Calculated properties

At the transition-state theory on ωB97M-V//r2SCAN+rVV10 level, the reaction N-H* + Hf(NMe2)4 → N-Hf(NMe2)3* + HNMe2 (Hf(NMe2)4 = tetrakis(dimethylamido)hafnium) on (0001) face of beta-Si₃N₄ carrying 6.0 silicon-hydrogen bonds and 6.0 NH groups per square nanometre (supercell area 1.50 nm², p_gas = 10 Pa) (remark: r2SCAN+rVV10 missed its lab check on sticking probabilities) shows an E_a(from adsorbed state, 250 °C) in the Arrhenius rate law of 0.98 eV, a base-10 logarithm of the unimolecular rate constant from the adsorbed state in s⁻¹ at 250 °C of 0.5, a log10 of the backward rate constant (s⁻¹) at 250 °C of 12.2 and a log10 of the reaction probability at 250 °C of -11.5. According to transition-state theory on ωB97M-V//r2SCAN+rVV10, tetrakis(dimethylamido)hafnium adsorbed on a full inhibitor layer of isopropanol (bound by iPrOH + OH* → C3H7O* + H2O; 5.0 per nm²), less one molecule per cell, on amorphous HfO₂ film surface with an areal OH density of 6.7/nm² (1.19 nm² supercell) (remark: not checked against measurements; one patch of a glass that a learned potential made; with estimated vibrations) has a log10 of the molecular desorption rate constant in s⁻¹ at 150 °C of 10.8 and a log10 of the molecular desorption rate constant in s⁻¹ at 250 °C of 12.4. At the rev-vdW-DF2//r2SCAN+rVV10 level, the reaction Mo(CO)6 → Mo(CO)5* + CO* at a full inhibitor layer of acetylacetone (enol) (bound by Hacac → C5H7O2* + ½ H2; 3.4 per nm²) on bare TiN(100) surface (1.78 nm² supercell) (remark: not checked against measurements; its electronic state is in doubt) shows an E_TS − E_IS, with the adsorbed state as initial state (IS) of 1.76 eV. According to r2SCAN+rVV10, bis(ethylcyclopentadienyl)ruthenium adsorbed on a full inhibitor layer of (dimethylamino)trimethylsilane (bound by SiMe3(NMe2) + H* → SiC3H9* + C2H7N; 2.8 per nm²), less one molecule per cell, on wurtzite CoO(0001) with 5.7 bridging OH per nm² (a model of cobalt's native oxide) (1.40 nm² cell) has a shortest adsorbate–surface C–H distance (C of the adsorbate, H of the surface) of 2.27 angstrom, a z(Ru, precursor) − z(top heavy atom, undisturbed layer) of 1.4 angstrom and a Bader net charge of the adsorbate of -0.01 e. According to r2SCAN+rVV10, (cyclopentadienyl)tris(dimethylamido)hafnium adsorbed on 4H-SiC(0001) with 1 ML of OH (one atop each surface Si) (0.98 nm² supercell) (remark: not checked against measurements; on the hexagonally stacked one of this polytype's two terraces) has a molecular adsorption energy, E(surface + molecule) − E(surface) − E(molecule) of -0.78 eV. According to rev-vdW-DF2//r2SCAN+rVV10, the reaction SiH3(NSi2H6) → SiH2(NSi2H6)* + H* at a full inhibitor layer of butanethiol (bound by BuSH → C4H9S* + ½ H2; 6.1 per nm²), less one molecule per cell, on bare Cu(111) (1.48 nm² cell) (remark: not checked against measurements; from a constrained structure, not a true saddle; the top may be a constrained point on the way into the layer) has a transition-state energy relative to the separated reactants of 0.44 eV, an E_TS − E_IS, with the adsorbed state as initial state (IS) of 0.85 eV and a change in transition-state energy due to the inhibitor (inhibited − uninhibited, most favorable site on each) of 0.97 eV. According to ωB97M-V//r2SCAN+rVV10, tris(cyclopentadienyl)lanthanum adsorbed on a full inhibitor layer of (dimethylamino)trimethylsilane (bound by SiMe3(NMe2) + H* → SiC3H9* + C2H7N; 2.8 per nm²), less one molecule per cell, on amorphous SiO₂ film surface with an areal OH density of 4.1/nm² (1.45 nm² supercell) (remark: not checked against measurements; one patch of a glass that a learned potential made; the slab has a lower form) has a molecular adsorption energy, E(surface + molecule) − E(surface) − E(molecule) of -1.20 eV. According to rev-vdW-DF2//r2SCAN+rVV10, the reaction O-[C3H9Si]* + Hf(NMe2)4 → O-Hf(NMe2)3* + [C3H9Si]NMe2 (Hf(NMe2)4 = tetrakis(dimethylamido)hafnium) at a full inhibitor layer of (dimethylamino)trimethylsilane (bound by SiMe3(NMe2) → SiC3H9* + C2H6N*; 1.1 per nm²) on O-precovered Ru(0001) (θ = 0.25 ML, hcp hollows, 2×2 structure) (1.76 nm² supercell) (remark: not checked against measurements; a higher saddle may lie on the way; an unconfirmed saddle) has a transition-state energy relative to the separated reactants of 0.03 eV and an E_TS − E_IS, with the adsorbed state as initial state (IS) of 0.88 eV. According to HSE06-D3(BJ)//r2SCAN+rVV10, (1-ethyl-1,4-cyclohexadiene)(ethylbenzene)ruthenium adsorbed on amorphous InGaZnO4 with 6.9 OH per nm² (1.16 nm² cell) (remark: not checked against measurements; crowded by its periodic images; one patch of a glass that a learned potential made; the slab has a lower form) has a molecular adsorption energy, E(surface + molecule) − E(surface) − E(molecule) of -1.35 eV. At the optB88-vdW//r2SCAN+rVV10 level, the reaction O-H* + MoO2(acac)2 → O-MoO2(acac)* + Hacac (MoO2(acac)2 = bis(acetylacetonato)dioxomolybdenum) at a full inhibitor layer of (dimethylamino)trimethylsilane (bound by SiMe3(NMe2) + H* → SiC3H9* + C2H7N; 2.7 per nm²) on amorphous Al2O3 with 7.2 OH per nm² (1.11 nm² cell) (remark: not checked against measurements; one patch of a glass that a learned potential made; the slab has a lower form) shows an energy of the adsorbed products relative to the separated reactants of -0.88 eV and an E(separated products) − E(separated reactants) of -0.28 eV. At the transition-state theory on optB88-vdW//r2SCAN+rVV10 level, the reaction MoO2Cl2 → MoO2Cl* + Cl* at a full inhibitor layer of butanethiol (bound by BuSH → C4H9S* + ½ H2; 6.1 per nm²), less one molecule per cell, on clean (110) facet of W (supercell area 1.48 nm², p_gas = 10 Pa) (remark: not checked against measurements; from a constrained structure, not a true saddle; the adsorbed precursor is ionized, so this holds only at about one per cell; the inhibitors move aside, over an unknown barrier; the reference layer relaxed to a lower form; the top may be a constrained point on the way into the layer; with estimated vibrations) shows a base-10 logarithm of the per-site net rate in s⁻¹ at 250 °C, assuming no competing reactions of 4.2, a base-10 logarithm of the per-site net rate in s⁻¹ at 400 °C, assuming no competing reactions of 4.1 and a base-10 logarithm of the per-site net rate in s⁻¹ at 550 °C, assuming no competing reactions of 4.0. According to rev-vdW-DF2//r2SCAN+rVV10, the reaction Ru(tmm)(CO)3 → RuC7H6O3* (in which the surface's O-H bond parts; Ru(tmm)(CO)3 = tricarbonyl(trimethylenemethane)ruthenium) on hydroxylated hexagonal La2O3(0001), with 10.0 OH per nm² (1.20 nm² cell) (remark: r2SCAN+rVV10 missed its lab check on barriers; the slab has a lower form; the surface has many forms, and lower ones may exist) has a transition-state energy relative to the separated reactants of -0.01 eV. At the HSE06-D3(BJ)//r2SCAN+rVV10 level, the reaction Ru(dmbd)(CO)3 → Ru(dmbd)(CO)2* + CO (Ru(dmbd)(CO)3 = tricarbonyl(2,3-dimethylbutadiene)ruthenium) on (2×1)-reconstructed Si(100) with each dimer capped by one NH₂ and one H (NH₂ groups all on the same side of the row) (1.18 nm² supercell) (remark: r2SCAN+rVV10 missed its lab check on barriers) shows an E_TS − E_IS, with the adsorbed state as initial state (IS) of 1.67 eV and a transition-state energy relative to the separated reactants of 0.99 eV. According to HSE06-D3(BJ)//r2SCAN+rVV10, the reaction O-H* + Ru(EtCp)(dmpd) → O-Ru(EtCp)* + Hdmpd (Ru(EtCp)(dmpd) = (2,4-dimethylpentadienyl)(ethylcyclopentadienyl)ruthenium) on amorphous TiO₂ film surface with an areal OH density of 4.1/nm² (1.46 nm² supercell) (remark: not checked against measurements; one patch of a glass that a learned potential made) has an energy of the separated products relative to the separated reactants, with surface annealing of 0.22 eV. According to optB88-vdW//r2SCAN+rVV10, the reaction Ru(EtCp)* + H2 → RuH(EtCp)* + H* (with that H on an atom that held the fragment) on hydroxylated monoclinic ZrO2(-111), with 4.5 bridging OH per nm², carrying the product of O-H* + Ru(EtCp)(NC4H4) → O-Ru(EtCp)* + pyrrole (1.33 nm² supercell) (remark: not checked against measurements; the precursor's own reaction is doubtful) has an energy of the adsorbed products relative to the separated reactants of -0.66 eV. At the transition-state theory on r2SCAN+rVV10 level, the reaction C4H9S* + H2 → BuSH + H* at a full inhibitor layer of butanethiol (bound by BuSH → C4H9S* + ½ H2; 6.1 per nm²) on clean (0001) facet of Co (supercell area 1.47 nm², p_gas = 10 Pa) (remark: this method missed its lab check on layers' densities and losses; a higher saddle may lie on the way; a lower path may exist; the saddle may be that of another motion) shows a log10 of the backward rate constant (s⁻¹) at 250 °C of 7.3 and a log10 of the reaction probability at 250 °C of -13.0.